Computed values

PBEsol predicts that VMoSi (Ima2, No. 46) has a formation energy per atom of -0.43 eV atom⁻¹.

PBEsol gives YGe2TaO8 (I-4m2) an atomic volume of 11.8 Å³/atom.